Computed values

A sheet of ZrTi3Te8 (space group R-3m) (2 layers) was studied in rVV10 (remark: doubtful), where its mean density of states in a window of roughly ±0.2 eV centred on EF equals 0.377 states/eV per atom.
Within GGA-PBEsol, CoIrAl6 (space group Cm) is found to have a computed E_gap of 0.00 eV.
Within MACE-MPA-0 (machine-learned potential), CsIBr2 (space group R-3m) (remark: without LO-TO splitting) is found to have a highest-frequency Γ mode without LO–TO splitting of 176 cm⁻¹.
Within MACE-MPA-0 (machine-learned potential), MnAlSi (space group P4/nmm) is found to have a ΔHf of -0.33 eV/atom.
Within vdW-DF2, a neutral Sb vacancy defect (site 4 of 4) in FeNiSb6 (space group C2/m) (32 atoms per supercell) is found to have a computed HOMO-LUMO gap of 0.000 eV.
Within r²SCAN, NbAu4(100) (space group I4/m) (slab thickness = 9.6 Å) is found to have a mean density of states in a window of roughly ±0.2 eV centred on EF of 0.658 states/eV per atom.
A substitutional Al impurity at the In site (next to 2 S and 2 Se) in AgIn5S4Se4 (space group P-42m) (1 out of 10) was studied in r²SCAN, where its unit-cell parameter a equals 5.696 Å, its cell length c equals 11.70 Å, its avg. dopant–NN distance (4 neighbors) equals 2.356 Å and its relative change in mean atomic volume equals -1.720 %.
Within DFT-LDA, a substitutional Cd impurity at the Ag site in B11 TiAg (1 out of 16) is found to have a mean density of states in a window of roughly ±0.4 eV centred on EF of 0.633 states/eV per atom.
Within RS-DDH, Cs2Li3GaO4 (space group Ibam) is found to have a computed largest gap near EF of 6.731 eV and a computed HOMO-LUMO gap of 6.731 eV.
GaSiO3(10-11) (space group P-31m) (slab thickness = 10.1 Å) was studied in GGA-PBEsol, where its E_vac − E_CBM equals 3.78 eV.
A neutral Al-on-Ga antisite (site 1 of 2) in ZnGa3Al12 (space group P4/mmm) (32 atoms per supercell, pure elements as reference) was studied in HSE (remark: doubtful: it includes the strain energy of another functional's geometry), where its energy of formation equals -0.15 eV.
Within r2SCAN+D3(BJ), Zr4O4Te3S (space group Cm) is found to have a mean density of states in a window of roughly ±0.4 eV centred on EF of 0.194 states/eV per atom and a ΔH_mix relative to ZrOTe (P63mc) and ZrOS (P63mc) of 25.52 meV per atom.
Within PBEsol+SOC, UPt(001) (space group Cmcm) (slab thickness = 6.0 Å) (remark: doubtful) is found to have a net magnetization of 0.53 μ_B/atom.
Cu2MoO5 (space group C2/m) was studied in vdW-DF-C09, where its mean density of states in a window of roughly ±0.4 eV centred on EF equals 0.421 states/eV per atom, its near-EF spin polarization equals -6.33 % and its maximum atom-resolved spin moment equals 0.367 μ_B.
Within r²SCAN, a neutral Se vacancy defect (next to 1 Mg, 3 Na and 2 Zr) in Na2MgZrSe4 (space group P2/m) (32 atoms per supercell, pure elements as reference) is found to have an energy of formation of 3.58 eV.
Within r²SCAN, a substitutional In impurity at the Cd site in K2CdAsH (space group P2_1/m) (1 out of 8) is found to have a computed largest gap near EF of 1.244 eV and a computed HOMO-LUMO gap of 0.000 eV.
Within TASK, a substitutional I impurity at the S site (site 2 of 3) in Ag3PS4 (space group Pmn2_1) (1 out of 16) is found to have a total spin magnetic moment of the cell of 0.998 μ_B and a maximum atom-resolved spin moment of 0.238 μ_B.
Within vdW-DF3-opt2, the (101) surface of CsAlTe2 (space group I4/mcm) (13.9 Å film) (remark: doubtful: it includes the strain energy of another functional's geometry) is found to have a surface energy of 0.35 J/m2.
Ru4Rh3Co5 (space group P3m1) was studied in r²SCAN, where its mean density of states in a window of roughly ±0.4 eV centred on EF equals 1.027 states/eV per atom, its near-EF spin polarization equals -8.30 % and its maximum atom-resolved spin moment equals 1.998 μ_B.
Within GGA-PBEsol, Ta substituting for Mo in Mo3Te4 (space group R-3) (1 in 12) is found to have a ΔE_sub of 0.08 eV.
Within r²SCAN, BaInGaO4 (space group Imma) is found to have an electron band mass of 0.30 m_0.
Within r²SCAN, MgHf2Pt4Zn(10-10) (space group R-3m) (slab thickness = 3.9 Å) is found to have an avg. NN distance rNN of 2.617 Å, a separation of the film's two opposite outermost atomic planes of 3.439 Å and a smallest interatomic separation of 2.474 Å.
Within r²SCAN, a (110) thin film of Pt3Cu (film thickness ~10 Å, {100}-oriented with respect to the parent cubic axes, Ti in place of the outermost Pt) is found to have a net magnetization of 0.43 μ_B/atom.
Within r²SCAN, a substitutional Se impurity at the N site (site 1 of 4) in Hf3N2O3 (space group Cm) (1 out of 8) is found to have a unit-cell parameter a of 10.48 Å, a length of lattice vector b of 4.039 Å, a cell length c of 10.47 Å and a relative change in mean atomic volume of 0.619 %.
Within GGA-PBEsol, IrGa2 (space group P-62m) is found to have a softest optical mode frequency at q = 0 (negative if unstable) of 94.77 cm⁻¹.
The (110) surface of Hf4NiGe4 (space group C2/m) (10.4 Å film) was studied in r²SCAN, where its mean density of states in a window of roughly ±0.2 eV centred on EF equals 0.584 states/eV per atom.
Within rev-vdW-DF2, CuIn2Sb2(001) (space group P2_1/c) (slab thickness = 5.6 Å) (remark: doubtful: it includes the strain energy of another functional's geometry) is found to have a surface energy of 0.46 J/m2.
Ca2MgAg3 (space group P-3m1) was studied in vdW-DF2 (remark: doubtful: it includes the strain energy of another functional's geometry), where its ΔHf equals -0.39 eV/atom.
The (100) surface of SrMoO4 (space group Cmcm) (3.8 Å film) was studied in HSE12, where its computed Eg (direct) equals 6.528 eV.
Within v2-sregTM, Sc3Sb2S(10-10) (space group P-3m1) (slab thickness = 13.6 Å) is found to have a mean density of states in a window of roughly ±0.2 eV centred on EF of 0.473 states/eV per atom.
Within TPSS, CsAuTe2Se(110) (space group C2/c) (slab thickness = 11.6 Å) is found to have an E_vac − E_VBM of 3.94 eV.
Pt4Cu5Ge(100) (space group P-1) (slab thickness = 8.5 Å) was studied in N12, where its mean density of states in a window of roughly ±0.2 eV centred on EF equals 0.370 states/eV per atom.